Simulation summary

- FeRhIrZn in F-43m: r2SCAN meta-GGA ΔEf -0.33 eV atom⁻¹
- GaY3Si3 in Imm2: r2SCAN meta-GGA ΔEf -0.81 eV atom⁻¹